Computed values

tetragonal P4mm PbTiO3(001) ferroelectric capacitor with Ag(001) electrodes under short-circuit boundary conditions, 17 cation planes thick, ending in PbO, fcc Ag strained to fit the film, abrupt single-domain model
functional: r2SCAN+rVV10
remark: not checked against measurements; the electrode is strained by up to 5.0%; a band edge is near the Fermi level in r2SCAN+rVV10, so carriers may spill into the film
out-of-plane polarization of the mid-film structure, evaluated at zero field: 63.2 μC/cm²

gaseous In(SiH3)⁺, doublet, cation of: (silyl)indium
functional: ωB97X-D3(BJ)
distance between In and Si: 2.760 Å

amorphous ternary oxide containing indium and zinc in a mole ratio of 2 to 1, In atom (with a share of the trapped electrons; neighbours O at 2.21, 2.22, 2.25 and 2.36 Å; nearest metal Zn at 2.72 Å; 1.84 Å from the defect) at an O vacancy holding one H (charge -1; as H on metal; the missing O was bonded to 3 In and 1 Zn; nearest metals Zn at 1.8 Å, In at 1.8 Å, In at 2.2 Å, Zn at 2.9 Å and In at 3.2 Å)
functional: r²SCAN
remark: a learned potential made the glass; it may ionize in a larger cell; metals trap two of the electrons, and in HSE06 such forms are almost never as stable as charge +1
change in atomic-sphere s occupancy Δns (same atom, with the defect minus without): 0.15

H3PO4-assisted hydrolysis of the Si–O bond in Si(OH)3-OAl(OH)2(H2O) (aluminum silicate cluster model) in aqueous solution, with 3 extra explicit water molecules and 1 M etchant, via an associative route
functional: ωB97M-V/C-PCM//B3LYP-D4
remark: this method missed its lab check; the change with temperature is unreliable; the metal has fewer neighbors than in many solids, so may react far more easily than its film; the metal may hold too few waters; forms with a further bridge, which can be much lower, were left out
per-bond log10 TST rate (rate in s⁻¹) for 1 M etchant at T = 80 °C: 0.6
per-bond log10 TST rate (rate in s⁻¹) for 1 M etchant at T = 160 °C: 0.5

gaseous TaMe, name: methyltantalum
functional: ωB97M-V//ωB97X-D3(BJ)
cation energy change on optimisation from the neutral molecule's geometry: -0.02 eV
anion energy change on optimisation from the neutral molecule's geometry: -0.05 eV

gaseous MoH2F4, name: tetrafluorodihydridomolybdenum
functional: ωB97X-D3(BJ)
q_Hirshfeld(Mo): 0.96 e
Hirshfeld (stockholder) charge of each H atom: -0.02 e
Hirshfeld (stockholder) charge of each F atom: -0.23 e

amorphous ternary oxide containing indium and gallium in a mole ratio of 1 to 1, O atom (neighbours Ga at 1.81 Å (which has 4 O), In at 2.11 Å (5 O), In at 2.16 Å (5 O); 2.61 Å from the defect) at an O vacancy holding one H (charge +1; as H on metal; the missing O was bonded to 1 In and 3 Ga; nearest metals Ga at 1.8 Å, In at 2.0 Å, Ga at 2.5 Å, Ga at 2.7 Å and Ga at 3.0 Å)
functional: HSE06 on r2SCAN geometries
remark: such values missed their lab check; a learned potential made the glass
¹⁷O quadrupolar coupling constant C_Q: 6.10 MHz
asymmetry ηQ of the quadrupole coupling tensor: 0.66

Co_3 on clean TiN(100), most stable structure located, not reacted with the substrate
functional: r2SCAN+rVV10
remark: this method missed its lab check
binding energy per atom relative to isolated adatoms (positive = bound): 0.77 eV
E_(N−1) + E1 − EN (adsorbed clusters and isolated adatom): 1.19 eV
energy released per atom on forming the adsorbed cluster from free gas-phase atoms (positive if exothermic): 3.10 eV

gas-phase reaction between RuCl4 and SiH3 yielding RuCl3 and SiH3Cl by abstraction
functional: ωB97M-V//ωB97X-D3(BJ)
remark: this method missed its lab check on activation energies; a ground state's spin is unsure
ΔH_act at 298 K (quartet PES, separated reactants as zero): -204.1 kJ mol⁻¹

rhombohedral CaSi2 (#166), Ca-rich by 0.2 at.%
functional: r2SCAN + transition-state theory with r2SCAN vibrations
remark: this method missed its lab check on diffusion in compounds; a lower path may exist; may not be converged with the cell's size
local Arrhenius slope −kB ∂ln D/∂(1/T) at 300 °C for net-transport, non-tracer D of Si along c: 4.41 eV
base-10 logarithm of the net-transport diffusion coefficient of silicon along [001], as distinct from its tracer value, in cm²/s at 100 °C: -61.4
base-10 logarithm of the net-transport diffusion coefficient of silicon along [001], as distinct from its tracer value, in cm²/s at 300 °C: -40.2
base-10 logarithm of the net-transport diffusion coefficient of silicon along [001], as distinct from its tracer value, in cm²/s at 400 °C: -34.6
D0 of Si for net transport (not tracer), ∥ c: 0.03 cm²/s
ΔV* for Si diffusion ∥ c (net transport, not tracer): -0.03 atomic volumes

Rh(111) with 6.0 Cl per nm² on its terrace, etch step *RhCl + *Cl → RhCl2(g) (the Rh is an adatom, and takes Cl from the terrace), 0.99 nm² cell
functional: RPBE//r2SCAN+rVV10
remark: not checked against measurements; another form of the site takes a further ligand with no barrier; its electronic state is in doubt; other bonds change too; r2SCAN+rVV10's magnetism here may be an artefact; the open-shell product is less sure
effective barrier including desorption, defined as the largest rise from any state to a later state: 2.09 eV

Si, B_Si-Al_Si associate, lowest-energy configuration for each charge state
functional: r²SCAN
relaxation volume for q = -1, EF at the VBM: -12.2 Å3
V_rel (q = -1, EF = CBM): -9.3 Å3
dE_f/dε_∥ ((001) biaxial strain, tension positive, charge state -1, EF = E_VBM): 93 meV/%
rate of change of the formation energy with uniaxial-stress tensile strain along [110], q = -1, Fermi energy at the valence band edge, lowest value over orientations: 24 meV/%
formation energy change per unit tensile strain under [110] uniaxial stress, highest value over orientations, q = -1, EF at the valence band maximum: 64 meV/%